Calculated properties

Compound, Symmetry, System, Functional, Remark, Result
Ru4Sc3Si, P4/mmm, "neutral Ru-on-Si antisite defect (RuSi), 32-atom supercell, referenced to the pure elements", AM05, doubtful: it includes the strain energy of another functional's geometry, formation energy E_f 2.46 eV
lead hafnium oxide(10-11), R-3, thickness t = 13.9 Å, r²SCAN, -, surface energy γ 0.98 J m⁻²
Zn3Mg2S4Se(100), I-4m2, thickness t = 5.8 Å, r2SCAN+D3(BJ), -, ionization potential (IP) 5.99 eV
AgCuZn2, Imma, -, r2SCAN+SOC, -, V/N 14.1 Å^3/atom
MgHfIr2, P4/mmm, "Zn substituting for Mg, 1 in 8", r²SCAN, -, substitution energy E_sub 0.43 eV
MoSi, P4/nmm, "neutral B interstitial (B_i), Mo-rich limit, 32-atom supercell", HSE, doubtful: it includes the strain energy of another functional's geometry, formation energy E_f 0.98 eV
iron difluoride(100), C2/m, thickness t = 7.7 Å, HSE03, not the ground state; doubtful: it includes the strain energy of another functional's geometry, surface energy γ 0.42 J m⁻²
Ga2IrBa, P63/mmc, "Pb incorporated on the Ga sublattice (PbGa), 1 of 16 replaced", optB88-vdW, doubtful: it includes the strain energy of another functional's geometry, substitution energy E_sub 0.91 eV